[r²SCAN+U] orthorhombic CoB4O7 (cobalt tetraborate) (Cmcm, orthorhombic): net magnetic moment μ = 0.0 μB per atom
[hybrid DFT (HSE06)] CdSiP2 (I-42d): calculated band gap = 2.0 eV [experiment: band gap 2.2 eV]